DFT results

columbite TiO2, Sb_Ti, 1 of 16 replaced | GGA-PBEsol | lattice parameter a: 4.551 Å | length of lattice vector b: 5.511 Å | c lattice constant: 4.908 Å | mean distance between the dopant and its 6 nearest neighbours: 2.013 Å | change in average atomic volume: 1.184 %
MgTaNi2 (P4/mmm), Nb_Ta, 1 of 8 replaced | r²SCAN | DOS within ~0.4 eV of E_F: 0.622 states/eV per atom
In3Al3As2Sb4 (Cm), neutral Vac_Al (next to 2 As and 2 Sb), 36-atom supercell, referenced to the pure elements | SevenNet-0 (machine-learned potential) | E_form: 1.19 eV
ZrPd2In, (110) film, thickness of about 9 Å, with substitution of the outermost In by Sn | v2-sregTM | calculated energy band gap: 0.00 eV
hexagonal WC (P-6m2), Fe_W, 1 of 18 replaced | HSE | substitutional energy: 3.84 eV
Hf6GaSb2 (P-62m) | r²SCAN | V/N: 21.1 Å³ per atom
TaCoAl2 (P4/mmm), neutral Vac_Al, 32-atom supercell | HSE | DOS within ~0.4 eV of E_F: 0.274 states/eV per atom
Mg3Zn4O7 (Imm2), neutral Vac_Zn (site 1 of 2), 28-atom supercell | r²SCAN+D3(BJ)-ATM | calculated width of the largest electronic gap close to E_F: 1.824 eV | calculated E_LUMO − E_HOMO: 0.020 eV
CuZnP2O7 (C2), As_O (site 1 of 4), 1 of 28 replaced | BEEF-vdW | M_tot per cell: 3 μ_B | largest local spin magnetic moment μ_spin: 0.642 μ_B
Li2ZnCdAs2 (P-4m2) | PET-MAD-S 1.6 (machine-learned potential) | compression modulus: 55 GPa
LaRu2Ga3 (P6/mmm), neutral Ru vacancy, 36-atom cell | HSE | DOS within ~0.4 eV of E_F: 0.576 states/eV per atom
Sr2RhCoSi2 (P-4m2) | GGA-PBEsol | DOS within ~0.4 eV of E_F: 0.544 states/eV per atom | polycrystalline shear modulus in the Voigt-Reuss-Hill approximation: 30.41 GPa | VRH Young's modulus: 72.30 GPa | C11: 124.0 GPa | C12: 38.34 GPa | C13: 20.48 GPa